r2SCAN molecular dynamics run on clean (100)-oriented tungsten surface, one impact of a neutral 25 eV He atom, incident along the normal, on a line that passes 0.53 Å from W at the top and 1.73 Å from W 1.5 Å below the top, slab at 0 K (remark: not checked against measurements; one trajectory, not a mean) finished: kinetic energy of the reflected He = 23.79 eV, share of its energy that the reflected He keeps = 95.2 %, exit angle of the reflected He (from the normal) = 66 degrees, scattering angle of the reflected He (from its incident direction) = 114 degrees